{"formula": "La2MgNi4Ga3", "sg": "No. 115", "xc": "r2SCAN", "universal elastic anisotropy index": 1.3}